Calculated properties

Task: estimate the ωB97M-V//r²SCAN+rVV10 result for H2 adsorbed on a full inhibitor layer of methanesulfonic acid (bound by MeSO3H + OH* → CH3SO3* + H2O; 0.7 per nm²) on methylated amorphous SiO2 with 2.8 × 10¹⁴ Si-CH3/cm² and 1.4 × 10¹⁴ OH/cm² (SiOCH model) (1.45 nm² supercell) (remark: r2SCAN+rVV10 missed its lab check on layers' densities and losses; one patch of a glass that a learned potential made; the slab may have a lower form).
Answer: ΔE_ads for the molecularly adsorbed state (negative = stable) -0.09 eV